Computed values

Measurements on Co3B (Pnma) find a density of 8.13 g/cm³ (orthorhombic, theoretical density). According to r²SCAN, orthorhombic Co3B [Pnma, orthorhombic] has a volumetric mass density of 8.43 g/cm^3, an energy relative to competing phases of 36 meV per atom, a cohesive energy per atom of 5.20 eV per atom and a density of states at the Fermi level of 0.78 per eV per atom.
According to r2SCAN+rVV10, monoclinic In2AlAs3 [Cc, monoclinic] has a volumetric mass density of 5.10 g/cm^3, an energy relative to competing phases of 4 meV per atom and a cohesive energy per atom of 3.48 eV per atom.
According to r²SCAN, rhombohedral Sc4TaC4 [R-3m, rhombohedral] has a volumetric mass density of 5.31 g/cm^3, an energy relative to competing phases of 38 meV per atom, a cohesive energy per atom of 6.73 eV per atom and a density of states at the Fermi level of 0.31 per eV per atom.
According to r2SCAN+U+rVV10, Ti5Sn3F30 [P1] has a volumetric mass density of 3.19 g/cm^3.